Simulation summary

CaRb$_2$F$_2$I$_2$ (I4/mmm)
functional: PET-MAD-S 1.6 (machine-learned potential)
elastic stiffness coefficient c$_{44}$: 9.05 GPa
Poisson's ratio from the Hill-averaged bulk and shear moduli: 0.223
polycrystalline longitudinal elastic wave velocity v$_l$: 3.068 km/s
transverse acoustic velocity v$_T$ in polycrystalline form: 1.833 km/s
Θ$_D$ (elastic): 195.8 K

Fe$_3$Mn (P6$_3$/mmc)
functional: MEAM (force field)
elastic stiffness coefficient c$_{44}$: 39.58 GPa
Poisson's ratio from the Hill-averaged bulk and shear moduli: 0.373
polycrystalline longitudinal elastic wave velocity v$_l$: 5.314 km/s
transverse acoustic velocity v$_T$ in polycrystalline form: 2.395 km/s
Θ$_D$ (elastic): 352.3 K

LiGaC (P63/mmc)
functional: PET-OMAD-S (machine-learned potential)
elastic stiffness coefficient c$_{44}$: 22.08 GPa
Poisson's ratio from the Hill-averaged bulk and shear moduli: 0.264
polycrystalline longitudinal elastic wave velocity v$_l$: 5.951 km/s
transverse acoustic velocity v$_T$ in polycrystalline form: 3.371 km/s
Θ$_D$ (elastic): 483.9 K

SnCdLi$_2$S$_4$ (I$\bar{4}$2m)
functional: SevenNet-0 (machine-learned potential)
elastic stiffness coefficient c$_{44}$: 19.21 GPa
Poisson's ratio from the Hill-averaged bulk and shear moduli: 0.305
polycrystalline longitudinal elastic wave velocity v$_l$: 4.025 km/s
transverse acoustic velocity v$_T$ in polycrystalline form: 2.132 km/s
Θ$_D$ (elastic): 248.5 K

MnSe (P63/mmc)
functional: DFT-r2SCAN
remark: not the ground state; doubtful: it relaxed to a cell whose proportions differ from the given one's by over 8%
elastic stiffness coefficient c$_{44}$: 23.88 GPa
largest local magnetic moment (spin contribution): 4.492 μ_B
Poisson's ratio from the Hill-averaged bulk and shear moduli: 0.322
polycrystalline longitudinal elastic wave velocity v$_l$: 4.575 km/s
transverse acoustic velocity v$_T$ in polycrystalline form: 2.343 km/s
Θ$_D$ (elastic): 285.0 K
experimental value: MnSe (cubic, Fm-3m): Debye temperature 360 K

Cs3K2AuSb2 (R-3m)
functional: PET-OMat-S (machine-learned potential)
elastic stiffness coefficient c$_{44}$: 4.72 GPa
Poisson's ratio from the Hill-averaged bulk and shear moduli: 0.282
polycrystalline longitudinal elastic wave velocity v$_l$: 2.309 km/s
transverse acoustic velocity v$_T$ in polycrystalline form: 1.272 km/s
Θ$_D$ (elastic): 120.8 K

Au$_8$Ge (I4/mmm)
functional: DFT-r2SCAN
elastic stiffness coefficient c$_{44}$: 19.58 GPa
Poisson's ratio from the Hill-averaged bulk and shear moduli: 0.468

In$_2$PdNi$_2$ (P3m1), on the lattice of Ni2CuIn2
functional: MACE-MPA-0 (machine-learned potential)
elastic stiffness coefficient c$_{44}$: 33.44 GPa
Poisson's ratio from the Hill-averaged bulk and shear moduli: 0.367
polycrystalline longitudinal elastic wave velocity v$_l$: 4.354 km/s
transverse acoustic velocity v$_T$ in polycrystalline form: 1.994 km/s
Θ$_D$ (elastic): 262.9 K

MnCu3Al2 (P4/mmm)
functional: MACE-MPA-0 (machine-learned potential)
remark: not the ground state
elastic stiffness coefficient c$_{44}$: 84.36 GPa
Poisson's ratio from the Hill-averaged bulk and shear moduli: 0.379

PtCoW$_2$Si$_2$ (R$\bar{3}$m)
functional: MACE-MPA-0 (machine-learned potential)
remark: doubtful: it relaxed to a cell whose proportions differ from the given one's by over 8%
elastic stiffness coefficient c$_{44}$: 3.64 GPa
Poisson's ratio from the Hill-averaged bulk and shear moduli: 0.456

Zr$_2$Mn$_2$CGe$_2$ (I4/mmm)
functional: SevenNet-l3i5 (machine-learned potential)
elastic stiffness coefficient c$_{44}$: 33.75 GPa
Poisson's ratio from the Hill-averaged bulk and shear moduli: 0.314
polycrystalline longitudinal elastic wave velocity v$_l$: 4.812 km/s
transverse acoustic velocity v$_T$ in polycrystalline form: 2.506 km/s
Θ$_D$ (elastic): 338.7 K

CsMg4SbP2 (P4/mmm)
functional: MACE-MPA-0+D3(BJ) (machine-learned potential)
elastic stiffness coefficient c$_{44}$: 15.64 GPa
Poisson's ratio from the Hill-averaged bulk and shear moduli: 0.219
polycrystalline longitudinal elastic wave velocity v$_l$: 4.149 km/s
transverse acoustic velocity v$_T$ in polycrystalline form: 2.490 km/s
Θ$_D$ (elastic): 274.4 K

In4B2P3As3 (P3m1)
functional: DFT-r2SCAN
elastic stiffness coefficient c$_{44}$: 31.22 GPa
Poisson's ratio from the Hill-averaged bulk and shear moduli: 0.324
empirical-model Hv: 4.338 GPa
polycrystalline longitudinal elastic wave velocity v$_l$: 4.708 km/s
transverse acoustic velocity v$_T$ in polycrystalline form: 2.405 km/s
Θ$_D$ (elastic): 285.2 K

ScTi2MnO6 (R3)
functional: SevenNet-l3i5 (machine-learned potential)
elastic stiffness coefficient c$_{44}$: 54.02 GPa
Poisson's ratio from the Hill-averaged bulk and shear moduli: 0.352
polycrystalline longitudinal elastic wave velocity v$_l$: 7.479 km/s
transverse acoustic velocity v$_T$ in polycrystalline form: 3.574 km/s
Θ$_D$ (elastic): 536.1 K

CaNi4In2Sn (R-3m)
functional: PET-OMat-S (machine-learned potential)
elastic stiffness coefficient c$_{44}$: 20.37 GPa
Poisson's ratio from the Hill-averaged bulk and shear moduli: 0.358
polycrystalline longitudinal elastic wave velocity v$_l$: 3.512 km/s
transverse acoustic velocity v$_T$ in polycrystalline form: 1.653 km/s
Θ$_D$ (elastic): 213.0 K

Ga$_3$Ba$_3$Si$_2$SbO$_{14}$ (P321)
functional: MACE-MPA-0+D3(BJ) (machine-learned potential)
elastic stiffness coefficient c$_{44}$: 54.69 GPa
Poisson's ratio from the Hill-averaged bulk and shear moduli: 0.298
polycrystalline longitudinal elastic wave velocity v$_l$: 5.518 km/s
transverse acoustic velocity v$_T$ in polycrystalline form: 2.959 km/s
Θ$_D$ (elastic): 404.4 K

RhBaSeO$_6$ (P312)
functional: MACE-MPA-0 (machine-learned potential)
elastic stiffness coefficient c$_{44}$: 27.41 GPa
Poisson's ratio from the Hill-averaged bulk and shear moduli: 0.323
polycrystalline longitudinal elastic wave velocity v$_l$: 5.111 km/s
transverse acoustic velocity v$_T$ in polycrystalline form: 2.616 km/s
Θ$_D$ (elastic): 354.7 K

FeMnGe$_2$ (P4/mmm)
functional: PET-OMat-S (machine-learned potential)
elastic stiffness coefficient c$_{44}$: 38.62 GPa
Poisson's ratio from the Hill-averaged bulk and shear moduli: 0.372
polycrystalline longitudinal elastic wave velocity v$_l$: 5.309 km/s
transverse acoustic velocity v$_T$ in polycrystalline form: 2.400 km/s
Θ$_D$ (elastic): 348.8 K

In2PbMnCl6 (R-3)
functional: MACE-MPA-0 (machine-learned potential)
elastic stiffness coefficient c$_{44}$: 10.09 GPa
Poisson's ratio from the Hill-averaged bulk and shear moduli: 0.349
polycrystalline longitudinal elastic wave velocity v$_l$: 2.986 km/s
transverse acoustic velocity v$_T$ in polycrystalline form: 1.438 km/s
Θ$_D$ (elastic): 154.2 K

TiAlLiSe$_4$ (I$\bar{4}$)
functional: SevenNet-l3i5+D3(BJ) (machine-learned potential)
elastic stiffness coefficient c$_{44}$: 17.51 GPa
Poisson's ratio from the Hill-averaged bulk and shear moduli: 0.327
polycrystalline longitudinal elastic wave velocity v$_l$: 3.382 km/s
transverse acoustic velocity v$_T$ in polycrystalline form: 1.716 km/s
Θ$_D$ (elastic): 197.1 K

Sn$_2$GeSeTe$_2$ (P3m1)
functional: PET-MAD-S 1.6 (machine-learned potential)
elastic stiffness coefficient c$_{44}$: 27.11 GPa
Poisson's ratio from the Hill-averaged bulk and shear moduli: 0.230
polycrystalline longitudinal elastic wave velocity v$_l$: 2.961 km/s
transverse acoustic velocity v$_T$ in polycrystalline form: 1.753 km/s
Θ$_D$ (elastic): 186.6 K

BiPd$_3$ (I4/mmm)
functional: PET-OMat-S (machine-learned potential)
elastic stiffness coefficient c$_{44}$: 31.29 GPa
Poisson's ratio from the Hill-averaged bulk and shear moduli: 0.406
polycrystalline longitudinal elastic wave velocity v$_l$: 3.526 km/s
transverse acoustic velocity v$_T$ in polycrystalline form: 1.403 km/s
Θ$_D$ (elastic): 181.2 K

ZnCu$_2$Hf (P4/mmm)
functional: DFT-HSE06
elastic stiffness coefficient c$_{44}$: 57.49 GPa

Sc5RhAu4 (P4/mmm)
functional: PET-OMat-S (machine-learned potential)
elastic stiffness coefficient c$_{44}$: 49.22 GPa
Poisson's ratio from the Hill-averaged bulk and shear moduli: 0.358
polycrystalline longitudinal elastic wave velocity v$_l$: 3.999 km/s
transverse acoustic velocity v$_T$ in polycrystalline form: 1.882 km/s
Θ$_D$ (elastic): 235.8 K

AlMo$_4$W$_2$Ti (R$\bar{3}$m), R-3m order with 50% unlike pairs
functional: PET-OMat-S (machine-learned potential)
elastic stiffness coefficient c$_{44}$: 55.06 GPa
Γ-point frequency of the computational cell's topmost phonon branch: 312.5 cm⁻¹
relative energy vs. the R$\bar{3}$m ordering with 100% heteroatomic pairs: 13.58 meV atom⁻¹
Poisson's ratio from the Hill-averaged bulk and shear moduli: 0.362
polycrystalline longitudinal elastic wave velocity v$_l$: 5.285 km/s
transverse acoustic velocity v$_T$ in polycrystalline form: 2.457 km/s

AlPt$_2$Ti (P4/mmm)
functional: HSE12
remark: doubtful: differences from other cells or methods may come from unequal k-meshes, smearings or other settings
elastic stiffness coefficient c$_{44}$: 116.5 GPa

GaCu$_8$ (I4/mmm)
functional: GFN1-xTB (tight binding)
elastic stiffness coefficient c$_{44}$: 14.88 GPa
Poisson's ratio from the Hill-averaged bulk and shear moduli: 0.432
polycrystalline longitudinal elastic wave velocity v$_l$: 3.124 km/s
transverse acoustic velocity v$_T$ in polycrystalline form: 1.081 km/s
Θ$_D$ (elastic): 149.9 K

face-centered cubic Ru
functional: DFT-PBEsol
elastic stiffness coefficient c$_{44}$: 275.9 GPa
Poisson's ratio from the Hill-averaged bulk and shear moduli: 0.248
polycrystalline longitudinal elastic wave velocity v$_l$: 7.043 km/s
transverse acoustic velocity v$_T$ in polycrystalline form: 4.074 km/s
Θ$_D$ (elastic): 567.3 K
experimental value: Ru (hcp, P63/mmc): Poisson's ratio 0.25, longitudinal speed of sound 6530 m/s (293 K), transverse speed of sound 3740 m/s; Ru (hexagonal, P63/mmc): Debye temperature 600 K

YGaCO (R-3m), on the lattice of YAlCO
functional: SevenNet-0 (machine-learned potential)
elastic stiffness coefficient c$_{44}$: 64.63 GPa
Poisson's ratio from the Hill-averaged bulk and shear moduli: 0.322
polycrystalline longitudinal elastic wave velocity v$_l$: 6.839 km/s
transverse acoustic velocity v$_T$ in polycrystalline form: 3.506 km/s
Θ$_D$ (elastic): 490.4 K

Zn$_2$Rh$_4$HfMg (P4/mmm)
functional: PET-MAD-S 1.6 (machine-learned potential)
elastic stiffness coefficient c$_{44}$: 89.20 GPa
Poisson's ratio from the Hill-averaged bulk and shear moduli: 0.281
polycrystalline longitudinal elastic wave velocity v$_l$: 5.168 km/s
transverse acoustic velocity v$_T$ in polycrystalline form: 2.854 km/s
Θ$_D$ (elastic): 388.4 K

C3Ge12Si (R3m)
functional: PET-MAD-S 1.6 (machine-learned potential)
elastic stiffness coefficient c$_{44}$: 43.96 GPa
Poisson's ratio from the Hill-averaged bulk and shear moduli: 0.260
empirical-model Hv: 7.681 GPa
polycrystalline longitudinal elastic wave velocity v$_l$: 5.432 km/s
transverse acoustic velocity v$_T$ in polycrystalline form: 3.092 km/s
Θ$_D$ (elastic): 388.6 K

GaIn$_3$Se$_4$ (R3m)
functional: PET-MAD-S 1.6+D3(BJ) (machine-learned potential)
elastic stiffness coefficient c$_{44}$: 9.98 GPa
Poisson's ratio from the Hill-averaged bulk and shear moduli: 0.266